Calculated properties

Crystal  System  Functional  F-Al distance at the transition state (a bond that the reaction forms) [Å]  Nb-O distance at the transition state (a bond that the reaction forms) [Å]  Nb-F distance at the transition state (a bond that the reaction breaks) [Å]  Lower bound on the transition state's imaginary frequency [cm-1]
bare α-Al2O3(0001)  ligand transfer O* + NbF5 → O-NbF4* + F*, which hands F to a top Al atom (originally bonded to 3 O), 1.37 nm² cell  r2SCAN+rVV10  1.68  1.95  2.73  107